DFT results

Mg2Al2S5 (P-3m1) by r²SCAN+rVV10 => average volume per atom 19.9 Å^3/atom